Q: What does PBEsol + transition-state theory with r²SCAN vibrations give for the Au adatom on Al/Au-terminated fluorite AuAl2(110) (without surface reconstruction) (remark: the same calculation in r2SCAN missed its lab check on pure metals' adatoms; may depend on the cell's size; this ideal face wouldn't be stable in equilibrium)?
A: The log10 of the [-110]-direction defect diffusion coefficient in cm²/s at 300 °C is -11.3.

Q: What does PBEsol give for La-substituted Pbca Hf0.5Zr0.5O2 (antipolar orthorhombic), La/(all cations) = 12.5%, compensating O vacancy site fraction = 3.12% (no applied stress, one SQS realization with cell contents Hf14Zr14La4O62) (remark: not checked against measurements)?
A: The energy difference from the polar Pca2_1 phase, E − E(Pca2_1) is 0.2 meV per formula unit.